formula & system & theory & remark & result \\
\hline
bare cubic TaN(100), distorted & reaction HfCl3* → HfCl2* + Cl* (further dissociation; following HfCl4 → HfCl3* + Cl*; the grafted Hf is bonded to one N of the surface), 1.54 nm² simulation cell & rev-vdW-DF2//r2SCAN+rVV10 & not checked against measurements; its electronic state is in doubt; the ideal slab's distortion is peculiar to this cell & reaction energy ΔE 0.48 eV; reaction energy for forming the product at the most favorable site found 0.19 eV \\
P-site vacancy close to the HfO2/InP(001) interface (In-terminated substrate) & 8.0 Å from interface 1 toward the InP bulk, top cation-terminated (001) InP/HfO2 boundary, bonds to 4 In & HISS & one site in one model; not converged with the cell's size; the same calculation in HSE06 missed its lab check & effective U for charge state +2 -0.36 eV; effective U for charge state +1 1.17 eV; effective U for charge state 0 -0.22 eV \\
gas-phase dissociative ionization e⁻ + CoCp(CO)(OH2) → CoCp(OH2)⁺ + CO + 2 e⁻ & - & ωB97M-V//ωB97X-D3(BJ) & not checked against measurements; a ground state's spin is unsure & thermochemical threshold at 0 K 7.11 eV \\
bare monoclinic ZrO2(-111) & surface O atom (bonded to H and 2 Zr; donating an H bond to I; 0.1 Å above the adsorbate-free surface's top heavy atom) beside reacted HI (split into I (on Zr) and H (on O)), coverage 0.75 per nm² & r2SCAN+rVV10 & other products may be lower & internuclear distance of the oxygen-hydrogen bond 0.97 Å; O-Zr bond length (min) 2.17 Å; largest bonded O–Zr distance 2.19 Å; d(H···I) of the donated H-bond 2.89 Å \\